Computed values

CaZnIn [P-62m], (10-10) surface plane, 6.3 Å film
functional: HSE06
remark: doubtful: it includes the strain energy of another functional's geometry
surface energy σ: 0.84 J m⁻²

ZrTiO4 [I41md], (110) surface, 4.7 Å film
functional: MACE-MPA-0 (machine-learned potential)
surface energy σ: 0.69 J m⁻²